First-principles data

compound & symmetry & method & calculated minimum direct band gap [eV] & median of the energy distribution of optical transitions [eV] \\
\hline
Sr2ZnWO6 & I4/m & HSE06 & 4.674 & 9.641 \\